{"compound": "a-MgSiO3", "system": "one Ne atom, at one cell's bottleneck, in a ring of 1 Mg, 4 Si and 5 O atoms, centred 1.77 Å from the nearest atom of the undisturbed glass, closest contact Ne to O 2.28 Å, at the transition state", "method": "r2SCAN+rVV10", "remark": "a learned potential made the glass", "maximum guest harmonic frequency in the frozen-host approximation [cm^-1]": 410, "guest harm. vib. freq. (2nd highest, glass fixed) [cm^-1]": 300}